Computed values

When the (13-41) surface plane of rhombohedral B6 Ni12 Sr1 (R-3m, No. 166) (no spin) is calculated with r²SCAN, the work function Φ is 4.65 eV.
When the (103) surface of Hf2Pd (I4/mmm) is calculated with r²SCAN, the work function Φ is 4.04 eV.
We ran r²SCAN on the (100) surface plane of tetragonal Nb5 Sb2 Si1 (I4/mcm, No. 140) and found that its work function Φ is 4.12 eV.
When the (10-11) surface of RhB (P63/mmc) is calculated with r²SCAN, the work function Φ is 5.24 eV.
We ran GGA-PBE on the (103) surface plane of tetragonal Cs1 P2 Pt2 (I4/mmm, No. 139) and found that its work function Φ is 3.76 eV.
We ran r²SCAN on the (111) surface plane of Heusler ScPt2Al and found that its work function Φ is 4.62 eV.
We ran GGA-PBE on the (110) surface plane of cubic Ba1 Pt1 (Pm-3m, No. 221) and found that its work function Φ is 2.95 eV.
When the (112) surface of ErPt (Cmcm) is calculated with r²SCAN, the work function Φ is 3.53 eV.
When the (0001) surface plane of rhombohedral H2 La2 Na1 S2 (R-3m, No. 166) is calculated with r²SCAN, the work function Φ is 1.73 eV.
When the (111) surface plane of orthorhombic Au1 Ba1 (Cmcm, No. 63) is calculated with GGA-PBE, the work function Φ is 2.48 eV.
We ran r²SCAN on the (010) surface plane of orthorhombic Li1 Mo2 Ni6 (Immm, No. 71) (no spin) and found that its work function Φ is 2.39 eV.
When the (100) surface plane of epsilon-iron monosilicide (P2_13, No. 198) is calculated with r²SCAN, the work function Φ is 4.39 eV.
When the (010) surface of ZrGaSb (Cmcm) is calculated with r²SCAN, the work function Φ is 4.45 eV.
When the (010) surface plane of orthorhombic Ag1 Sn1 Sr1 (Pnma, No. 62) is calculated with GGA-PBE, the work function Φ is 3.40 eV.
We ran r²SCAN on the (331) surface of Ba2PdAg (Fm-3m) and found that its work function Φ is 2.32 eV.
When the (101) surface plane of tetragonal Ag1 H1 Pd1 (P4/mmm, No. 123) is calculated with r²SCAN, the work function Φ is 4.92 eV.
We ran r²SCAN on the (130) surface plane of orthorhombic Al1 Si1 Y1 (Cmcm, No. 63) and found that its work function Φ is 3.92 eV.
When the (112) surface of LaDySi (Pnma) is calculated with r²SCAN, the work function Φ is 3.09 eV.
When the (110) surface plane of cubic Pb1 Pd1 Y1 (F-43m, No. 216) is calculated with r2SCAN+rVV10, the work function Φ is 3.83 eV.
When the (0001) surface plane of rhombohedral Ag4 Ba2 Cs1 Pt1 (R-3m, No. 166) is calculated with r²SCAN, the work function Φ is 1.14 eV.
We ran r2SCAN+rVV10 on the (100) surface plane of CsCl-type TiRu and found that its work function Φ is 3.27 eV.
When the (0001) surface plane of hexagonal Cs1 Pb3 Pd2 (P-6m2, No. 187) is calculated with r2SCAN+rVV10, the work function Φ is 1.71 eV.
When the (101) surface plane of orthorhombic Ge1 Ni1 Pr1 (Pnma, No. 62) (no spin) is calculated with r²SCAN, the work function Φ is 2.49 eV.
We ran r²SCAN on the (110) surface plane of tetragonal Ga1 La1 Si1 (I4_1md, No. 109) and found that its work function Φ is 3.46 eV.